1. Pd<sub>3</sub>IrSc<sub>4</sub> (space group P4/mmm): r2SCAN+SOC E<sub>f</sub> -0.98 eV atom⁻¹
2. SnAu<sub>4</sub>La (space group P6/mmm): PET-OMat-S (machine-learned potential) E<sub>f</sub> -0.52 eV atom⁻¹